First-principles data

Q: What does GGA-PBEsol give for RuFe$_2$Pt (space group P4/mmm, no. 123) (+1.6% uniaxial strain along [110], other dimensions held)?
A: The density of states within about 0.4 eV of the Fermi level is 1.027 states/eV per atom, the largest spin moment on one atom is 2.583 μB and the uniaxial stress, positive in tension is 6.053 GPa.

Task: estimate the GGA-PBE result for LaRu$_3$Si$_2$ (space group P6/mmm, no. 191) (started as P6/mmm).
Answer: density of states within about 0.4 eV of the Fermi level 0.832 states/eV per atom

Q: What does LDA give for Si$_8$CGe$_7$ (space group Amm2, no. 38)?
A: The density of states within about 0.4 eV of the Fermi level is 0.068 states/eV per atom.

Q: What does r²SCAN give for InAl$_5$N$_5$Sb (space group P3m1, no. 156) (+2% biaxial strain in the (0001) plane, other dimensions held)?
A: The density of states within about 0.4 eV of the Fermi level is 0.107 states/eV per atom, the energy relative to the unstrained cell is 10.88 meV/atom and the mean in-plane stress, positive in tension is 6.040 GPa.

Q: What does GGA-PBEsol give for rock-salt YS (space group Fm-3m)?
A: The density of states within about 0.4 eV of the Fermi level is 0.429 states/eV per atom.

Q: What does GGA-PBE give for DyRuSi (space group Pnma, no. 62) (on the lattice of DyCoSi)?
A: The density of states within about 0.4 eV of the Fermi level is 1.816 states/eV per atom, the spin polarisation near the Fermi level is -64.79 % and the largest spin moment on one atom is 4.810 μB.

Q: What does GGA-PBE give for ordered Ta$_{0.5}$Nb$_{0.5}$P (space group P$\bar{6}$m2, no. 187)?
A: The density of states within about 0.4 eV of the Fermi level is 0.242 states/eV per atom.

Q: What does rev-vdW-DF2 give for ordered Ta$_{0.5}$Nb$_{0.5}$N (space group P$\bar{6}$m2, no. 187) (P-6m2 order with 62% unlike pairs)?
A: The density of states within about 0.4 eV of the Fermi level is 0.092 states/eV per atom.

Task: estimate the GGA-PBEsol result for Fe7O8 (space group R-3m) (-4.5% uniaxial strain along [0001]).
Answer: density of states within about 0.4 eV of the Fermi level 0.825 states/eV per atom, spin polarisation near the Fermi level -11.12 %, largest spin moment on one atom 3.496 μB, energy relative to the unstrained cell 8.689 meV/atom and uniaxial stress, positive in tension -5.591 GPa

Task: estimate the rSCAN result for Ti3CN2 (space group Cmmm).
Answer: density of states within about 0.4 eV of the Fermi level 0.344 states/eV per atom

Q: What does GGA-PBEsol give for TaNbW$_2$O$_8$ (space group Pm, no. 6) (+1% uniaxial strain along [001])?
A: The density of states within about 0.4 eV of the Fermi level is 0.395 states/eV per atom, the energy relative to the unstrained cell is 0.597 meV/atom and the uniaxial stress, positive in tension is 1.758 GPa.

Task: estimate the GGA-PBEsol result for W3N8 (space group Cmmm).
Answer: density of states within about 0.4 eV of the Fermi level 0.776 states/eV per atom

Q: What does r²SCAN give for LiNbSe$_3$ (space group C2/c, no. 15)?
A: The density of states within about 0.4 eV of the Fermi level is 0.201 states/eV per atom and the energy relative to the C2/m order is 44.50 meV/atom.

Q: What does GGA-PBE give for ZrNb$_4$CrN$_6$ (space group P3m1, no. 156)?
A: The density of states within about 0.4 eV of the Fermi level is 0.412 states/eV per atom, the spin polarisation near the Fermi level is -0.74 % and the largest spin moment on one atom is 2.546 μB.

Q: What does LDA give for WMoAl10 (space group P312)?
A: The density of states within about 0.4 eV of the Fermi level is 0.187 states/eV per atom.

Q: What does GGA-PBE give for MnFe$_2$Pt$_3$Ni$_6$ (space group Pmm2, no. 25) (+4.5% shear strain between [001] and [100])?
A: The density of states within about 0.4 eV of the Fermi level is 0.849 states/eV per atom, the spin polarisation near the Fermi level is -32.79 % and the largest spin moment on one atom is 3.432 μB.

Q: What does r²SCAN give for MnCuAlSn (space group P4mm, no. 99)?
A: The density of states within about 0.4 eV of the Fermi level is 0.339 states/eV per atom and the largest spin moment on one atom is 3.146 μB.

Q: What does GGA-PBEsol give for V$_7$Fe$_6$ (space group R$\bar{3}$m, no. 166) (on the lattice of Ta7Fe6) (remark: doubtful)?
A: The density of states within about 0.4 eV of the Fermi level is 1.361 states/eV per atom, the spin polarisation near the Fermi level is 2.14 % and the largest spin moment on one atom is 1.642 μB.

Task: estimate the PW91 result for HfZrNb$_2$O$_8$ (space group Pmm2, no. 25) (+1% biaxial strain in the (001) plane) (remark: doubtful: the average over energy may be far from the value at the Fermi level itself, and can even change the other way).
Answer: density of states within about 0.4 eV of the Fermi level 0.500 states/eV per atom

Q: What does GGA-PBEsol give for antiperovskite ZnCo$_3$C (spins ferromagnetic)?
A: The density of states within about 0.4 eV of the Fermi level is 0.918 states/eV per atom, the spin polarisation near the Fermi level is -28.82 % and the largest spin moment on one atom is 0.377 μB.

Task: estimate the GGA-PBE result for V3Nb3CN5 (space group Cm).
Answer: density of states within about 0.4 eV of the Fermi level 0.428 states/eV per atom

Task: estimate the r2SCAN+rVV10 result for δ-molybdenum mononitride (space group P6$_3$mc, no. 186).
Answer: density of states within about 0.4 eV of the Fermi level 0.379 states/eV per atom

Q: What does GGA-PBEsol give for PtRh$_2$Ni$_3$Al$_6$ (space group Pmm2, no. 25) (+4.5% biaxial strain in the (100) plane)?
A: The density of states within about 0.4 eV of the Fermi level is 0.400 states/eV per atom, the energy relative to the unstrained cell is 37.95 meV/atom and the mean in-plane stress, positive in tension is 11.15 GPa.

Q: What does SCAN give for HfNb5C3N3 (space group Cm)?
A: The density of states within about 0.4 eV of the Fermi level is 0.335 states/eV per atom.